Simulation summary

compound & symmetry & system & functional & result \\
\hline
V2Te3 & C2/m, monoclinic & free-standing 2D crystal, 1 monolayer & DFT (LDA) & density of states within about 0.2 eV of the Fermi level 0.597 states/eV per atom \\
ordered Mg0.5Zn0.5O & I-42d, tetragonal & Li-for-Zn substitution (Li_{Zn}), 25% Li doping, +0.75% biaxial strain in the (001) plane & vdW-DF & net spin moment of the cell 0.939 μB; largest spin moment on one atom 0.151 μB \\